Computed values

r²SCAN+rVV10 predicts that GeH4 adsorbed on OH-terminated amorphous InGaZnO4 (6.9 OH nm⁻²) (non-dissociative adsorption, θ = 0.86 nm⁻²) (remark: one small patch, and a learned potential made the glass; the surface is metastable, as it has a lower form) has a surface preparation energy (distortion to the adsorption geometry) of 0.01 eV, an energy cost of distorting the adsorbate from its free geometry to its adsorbed geometry of 0.01 eV, an interaction term of the adsorption energy, with adsorbate and surface in their deformed geometries of -0.39 eV, a dispersion component of the adsorption energy from the nonlocal correlation functional of -0.20 eV, a ΔZPE of adsorption of 0.03 eV and a highest normal-mode wavenumber of the adsorbate in the harmonic approximation of 2215 1/cm.

r²SCAN+rVV10 predicts that HBr adsorbed on bare hexagonal La2O3(0001) (coverage 0.83 per nm², intact) (remark: at best metastable, as a reacted form is lower in r2SCAN+rVV10) has a surface preparation energy (distortion to the adsorption geometry) of 0.01 eV, an energy cost of distorting the adsorbate from its free geometry to its adsorbed geometry of 0.00 eV, an interaction term of the adsorption energy, with adsorbate and surface in their deformed geometries of -0.33 eV, a dispersion component of the adsorption energy from the nonlocal correlation functional of -0.13 eV, a ΔZPE of adsorption of 0.04 eV and a highest normal-mode wavenumber of the adsorbate in the harmonic approximation of 2542 1/cm.